When the reaction HCOOH* → HCO* + OH* on Mo(110) precovered with 1.7 C6H6 per nm² (1.75 nm² cell) is calculated with harmonic transition-state theory on RPBE//rev-vdW-DF2, the log₁₀ of the forward rate constant kf (s⁻¹) at 200 °C is 11.6, the log₁₀ of the forward rate constant kf (s⁻¹) at 300 °C is 11.9, the log₁₀ of the forward rate constant kf (s⁻¹) at 400 °C is 12.2 and the lg(k_rev/s⁻¹) at 300 °C, site-normalised, unit coverages is 0.4.
We ran harmonic transition-state theory on optB88-vdW//rev-vdW-DF2 on cyclo[CCH(O)CH₂CH₂CCHCH₂CH₂](ads) + O(ads) → cyclo[CCH(O)CH₂CH₂CCHCHCH₂](ads) + OH(ads) on Rh(100) (remark: the same calculation in rev-vdW-DF2 missed its lab check on barriers; a lower path, on which other bonds change too, may exist) and found that its log10 of the forward rate constant in s⁻¹ at 200 °C, per site at unit coverages is -0.7, its log10 of the forward rate constant in s⁻¹ at 300 °C, per site at unit coverages is 1.7, its log10 of the forward rate constant in s⁻¹ at 400 °C, per site at unit coverages is 3.4 and its lg(k_rev/s⁻¹) at 300 °C, site-normalised, unit coverages is -3.0.
We ran harmonic transition-state theory on RPBE//rev-vdW-DF2 on the elementary step RuOF₄* → RuOF₃* + F* on Zn-covered Ru(0001) with 15.7 preadsorbed Zn atoms per nm² (slab area 1.02 × 10⁻¹⁴ cm² per cell) (remark: an adsorbed state may be short-lived; the barrier may be far too high, as the path may not begin at the reactant's lowest pose; may be too fast, as any rise to the separated fragments isn't counted) and found that its log₁₀ of the forward rate constant kf (s⁻¹) at 200 °C is 2.4, its log₁₀ of the forward rate constant kf (s⁻¹) at 300 °C is 4.1 and its log₁₀ of the forward rate constant kf (s⁻¹) at 400 °C is 5.3.
We ran harmonic transition-state theory on r2SCAN+rVV10//rev-vdW-DF2 on the reaction CH3CCHC* → CH2CCHC* + H* on Ir(100) (remark: the same calculation in rev-vdW-DF2 missed its lab check on barriers) and found that its log₁₀ of the forward rate constant kf (s⁻¹) at 200 °C is 6.6, its log₁₀ of the forward rate constant kf (s⁻¹) at 300 °C is 7.7, its log₁₀ of the forward rate constant kf (s⁻¹) at 400 °C is 8.4 and its lg(k_rev/s⁻¹) at 300 °C, site-normalised, unit coverages is 4.4.